Computed values

When TaRh3Si (space group C2/m) is calculated with DFT (r2SCAN), the E_form is -0.7 eV/atom.

When AlBe2MgP3 (space group P63mc) is calculated with DFT (r2SCAN), the E_form is -0.6 eV/atom.

We ran r2SCAN+U+rVV10 on TiPb3O4 (space group Pm) and found that its E_form is -1.9 eV/atom.

When LaGeO6P (space group P-1) (nonmagnetic calculation) is calculated with r2SCAN+rVV10, the E_form is -2.8 eV/atom.

We ran DFT (r2SCAN) on GaZn2Mn3 (space group P-3m1) and found that its E_form is -0.1 eV/atom.

We ran DFT (r2SCAN) on Cu3MgRh2O6 (space group C2/m) and found that its E_form is -1.2 eV/atom.

We ran DFT (r2SCAN) on GaCrRu2 (space group Fm-3m) and found that its E_form is -0.2 eV/atom.

We ran r2SCAN+rVV10 on scandium thiophosphate (ScPS4) (space group P-1) and found that its E_form is -1.1 eV/atom.

We ran DFT (r2SCAN) on Ca2AlVO6 (space group Cc) and found that its E_form is -3.1 eV/atom.

We ran DFT (r2SCAN) on Hf2ZnCaN4 (space group P3m1) and found that its E_form is -1.5 eV/atom.

When Sc2Sr2O5 (space group Cmcm) is calculated with DFT (r2SCAN), the E_form is -3.4 eV/atom.

When InCo2La2 (space group Cmmm) is calculated with DFT (r2SCAN), the E_form is -0.2 eV/atom.

When AlBO3 (space group C2/c) is calculated with PBE0, the E_form is -2.8 eV/atom.

When Ni2CoZrP (space group Pmmn) is calculated with r2SCAN+rVV10, the E_form is -0.7 eV/atom.

We ran DFT (r2SCAN) on Pt2Mn3Ca (space group P6/mmm) and found that its E_form is -0.6 eV/atom.

We ran r2SCAN+rVV10 on MoSi2O7 (space group I212121) and found that its E_form is -2.6 eV/atom.

We ran r2SCAN+U+rVV10 on MnRuO7S (space group Cmc21) and found that its E_form is -1.3 eV/atom.

When Ag2InAs (space group P63/mmc) is calculated with r2SCAN+rVV10, the E_form is 0.1 eV/atom.

We ran r2SCAN+U on Cd4Zn7CoMo12O48 (space group P1) and found that its E_form is -1.9 eV/atom.

When AlMn8Ti7H2 (space group P4/mmm) is calculated with DFT (r2SCAN), the E_form is -0.2 eV/atom.

We ran r2SCANh on Ga6Mg4Te13 (space group I-43m) and found that its E_form is -0.5 eV/atom.

We ran r2SCAN+rVV10 on Ga2Sn2O5 (space group Pnma) and found that its E_form is -1.5 eV/atom.

We ran DFT (r2SCAN) on Nb33B6N14 (space group P321) and found that its E_form is -1.0 eV/atom.

When Al8Os7Sc6Si8 (space group Fm-3m) is calculated with DFT (r2SCAN), the E_form is -0.7 eV/atom.

We ran DFT (r2SCAN) on GaAlO3 (space group R3m) and found that its E_form is -2.6 eV/atom.

We ran r2SCAN+U+rVV10 on WFeBr3Cl3 (space group Cc) and found that its E_form is -0.9 eV/atom.

We ran r2SCAN+rVV10 on Nb2Zn2Te5 (space group P63/mmc) and found that its E_form is -0.3 eV/atom.

When PdMgSr4Si2 (space group I4/mcm) is calculated with DFT (r2SCAN), the E_form is -0.5 eV/atom.

When CsRb3Au4 (space group R-3m) is calculated with DFT (r2SCAN), the E_form is -0.3 eV/atom.

We ran DFT (r2SCAN) on Ta5GaO14 (space group P2/c) (nonmagnetic calculation) and found that its E_form is -3.0 eV/atom.

We ran DFT (r2SCAN) on LaPtAu (space group P-62m) and found that its E_form is -0.9 eV/atom.

When Zn6Hg2RuNiY2 (space group R3m) is calculated with DFT (r2SCAN), the E_form is -0.3 eV/atom.